formula	symmetry	system	theory	E_vac − EF [eV]
Ti₉In₄C₆(0001) surface	P3̄m1, no. 164	-	DFT-r2SCAN	4.2
Ni₂PtGa₃(0 4 1) surface	Cmmm, no. 65	spin polarization neglected	DFT-r2SCAN	4.7
ZrTiSi(1 1 0) surface	I4/mmm, no. 139	-	DFT-PBEsol	3.5
VCoP(0 1 3) surface	Pnma, no. 62	-	DFT-r2SCAN	4.3
ThScBi(1 1 2) surface	I4/mmm, no. 139	-	r2SCAN+rVV10	3.3
Fe₂Co₃Ga(112̄0) surface	P3̄m1, no. 164	-	DFT-r2SCAN	4.8
V₅NiRh₂(2 1 0) surface	P4̄m2, no. 115	-	DFT-r2SCAN	4.2
ScCuSb(1 1 0) surface	F4̄3m, no. 216	-	DFT-r2SCAN	4.2
Ti3Mo2Tc2	I4/mmm	(107) surface	DFT-r2SCAN	4.6
AuAl(2 1 0) surface	Pnma, no. 62	-	DFT-r2SCAN	4.6
Ba3La2Bi3	P63/mcm	(10-10) surface	r2SCAN+rVV10	3.5
SrCa₂Ni₃Ir₃(0 0 1) surface	P2, no. 3	spin polarization neglected	DFT-r2SCAN	2.4